First-principles data

DFT (LDA) gives rhombohedral ZnMg<sub>4</sub>S<sub>5</sub> (#160) (-1.5% uniaxial strain along [11-20]) an effective mass of electrons of 0.23 m_0.
DFT (LDA) predicts that tetragonal Zn<sub>4</sub>Cu<sub>3</sub>Ag (#123) (-1.5% uniaxial strain along [001]) has a density of electronic states g(E) within roughly 0.2 eV on either side of the Fermi level of 0.241 states/eV per atom, a total energy per atom referenced to zero strain of 0.564 meV/atom and an applied uniaxial stress (σ > 0 for tension) of -0.388 GPa.
r2SCAN+D3(BJ) gives BSe (R-3m) (at 3 GPa) a hole eff. mass (directional harmonic avg.) of 0.454 m_0.
HSE06@PBE gives monoclinic SnGe<sub>4</sub>Si<sub>7</sub> (#8) (-1% biaxial strain in the (010) plane) a calculated min. direct gap of 0.708 eV.
SevenNet-0 (machine-learned potential) gives cubic MgCa<sub>2</sub>SO<sub>6</sub> (#225) an average volume per atom of 10.4 A^3/atom.
evGW0@r2SCAN predicts that rhombohedral Al<sub>2</sub>PAs (#160) (-2.4% biaxial strain in the (10-10) plane) has a calculated min. direct gap of 2.948 eV.
HSE06+D3 gives orthorhombic GeH<sub>2</sub>ClI (#33) (at 2 GPa) a calculated min. direct gap of 4.459 eV.
SCAN gives cubic Cu<sub>3</sub>Ti (#221) (remark: doubtful: the cell isn't fully relaxed) a net magnetic moment μ of 0.41 Bohr magnetons per atom.